DFT results

Q: What does r2SCAN meta-GGA give for Ti4Ga2CO [P-3m1]?
A: The heat of formation is -1.21 eV per atom.

Q: What does r2SCAN meta-GGA give for Sr2CmO4 [Pbam]?
A: The heat of formation is -3.05 eV per atom.

Q: What does r2SCAN meta-GGA give for Ag3CrO4Cl [P4/nmm]?
A: The heat of formation is -1.05 eV per atom.

Q: What does r2SCAN+rVV10 give for Rb2Ce2MgSe6 [C2/m]?
A: The heat of formation is -1.68 eV per atom.

Task: estimate the r2SCAN meta-GGA result for LaUCd2Sb2O2 [P4mm].
Answer: heat of formation -1.71 eV per atom

Task: estimate the r2SCAN meta-GGA result for EuCd(OH)2Cl2 [P3m1].
Answer: heat of formation -1.77 eV per atom

Task: estimate the r2SCAN meta-GGA result for Ni5PdSbTe2 [I4mm].
Answer: heat of formation -0.18 eV per atom

Task: estimate the r2SCAN meta-GGA result for FeSeS [Pmn21].
Answer: heat of formation -0.39 eV per atom

Task: estimate the r2SCAN+rVV10 result for C14H17NO2 [P21].
Answer: heat of formation -0.20 eV per atom

Q: What does r2SCAN meta-GGA give for BaCu(CO3)F2 [P63/m]?
A: The heat of formation is -2.31 eV per atom.

Task: estimate the r2SCAN meta-GGA result for Pd4Ag3Au2 [C2/m].
Answer: heat of formation -0.09 eV per atom

Task: estimate the r2SCAN meta-GGA result for CaPdZn2Ge [Imm2].
Answer: heat of formation -0.50 eV per atom

Q: What does r2SCAN meta-GGA give for Ca2CuGa3 [Pmm2]?
A: The heat of formation is -0.48 eV per atom.

Task: estimate the r2SCAN+rVV10 result for Na7Ba14CaN6 [R-3c].
Answer: heat of formation -0.46 eV per atom

Task: estimate the r2SCAN meta-GGA result for PdAu2Sn2 [C2/c].
Answer: heat of formation -0.17 eV per atom

Q: What does r2SCAN+rVV10 give for HgCdCl2 [R-3m]?
A: The heat of formation is -0.99 eV per atom.

Q: What does r2SCAN meta-GGA give for SrSbS3 [Pnma]?
A: The heat of formation is -1.12 eV per atom.

Task: estimate the r2SCAN meta-GGA result for Ba4LaRu3O12 [Cm].
Answer: heat of formation -2.35 eV per atom

Task: estimate the r2SCAN+rVV10 result for selenium dibromide [Fd-3m].
Answer: heat of formation 0.10 eV per atom

Task: estimate the r2SCAN meta-GGA result for Mg3MnSe4 [P2/c].
Answer: heat of formation -1.31 eV per atom

Task: estimate the r2SCAN+rVV10 result for Cr5Te8 [P-3m1].
Answer: heat of formation -0.43 eV per atom

Task: estimate the r2SCAN+rVV10 result for SrSb6S8I4 [P-1].
Answer: heat of formation -0.59 eV per atom

Q: What does r2SCAN meta-GGA give for NaSrZnF6 [P312]?
A: The heat of formation is -2.90 eV per atom.

Task: estimate the r2SCAN meta-GGA result for thallium(I) perchlorate [Pnma].
Answer: heat of formation -0.33 eV per atom
In the lab, it shows a formation enthalpy of -138 kJ/mol (orthorhombic, 298 K).

Q: What does r2SCAN meta-GGA give for Ca2Au4Zn3Ge [P-4m2]?
A: The heat of formation is -0.51 eV per atom.

Task: estimate the r2SCAN meta-GGA result for Mo2MnSnN [P4/mmm].
Answer: heat of formation -0.15 eV per atom

Q: What does r2SCAN meta-GGA give for IrCuZn4 [Cmcm]?
A: The heat of formation is -0.18 eV per atom.

Task: estimate the r2SCAN+rVV10 result for Cs2La2PaS6 [C2/m].
Answer: heat of formation -2.11 eV per atom

Task: estimate the r2SCAN meta-GGA result for TaAu4Zn5 [P4/mmm].
Answer: heat of formation -0.17 eV per atom

Task: estimate the r2SCAN meta-GGA result for MnCo3 [Immm].
Answer: heat of formation -0.12 eV per atom

Q: What does r2SCAN meta-GGA give for CuNi4Se8 [F-43m]?
A: The heat of formation is -0.32 eV per atom.

Q: What does r2SCAN meta-GGA give for ZrPtIn2 [Cmcm]?
A: The heat of formation is -0.60 eV per atom.